Computed values

one-shot HSE06 on r2SCAN+rVV10 orbitals and geometries gives a free-standing (111) film of 2 cation layers cut from monoclinic (P21/c) ZrO2 (with 4 H2O taken up on each face per 49 Å² cell) (remark: not checked against measurements; sensitive to the arrangement of H) an ionization energy shift with respect to the bare film (referenced to the bulk band edge, average of both faces) of -0.75 eV.
one-shot HSE06 on r2SCAN+rVV10 orbitals and geometries predicts that a freestanding (010)-oriented monoclinic Hf0.5Zr0.5O2 (P21/c) thin film with a thickness of 6 cation layers (Hf planes alternating with Zr planes, NH3 coverage: 1 per 27 Å² cell on each face) (remark: not checked against measurements; sensitive to the arrangement of H) has an ionization energy shift with respect to the bare film (referenced to the bulk band edge, average of both faces) of -1.51 eV.
one-shot HSE06 on r2SCAN+rVV10 orbitals and geometries gives a free-standing (001) film of 6 cation layers cut from tetragonal (P42/nmc) HfO2 (indexed on a 3.6 × 3.6 × 5.2 Å cell, with 1 × (O replaced by NH) on each face per 25 Å² cell) (remark: not checked against measurements; it may have no barrier to the lower form; sensitive to the arrangement of H; only metastable) an ionization energy shift with respect to the bare film (referenced to the bulk band edge, average of both faces) of -1.02 eV.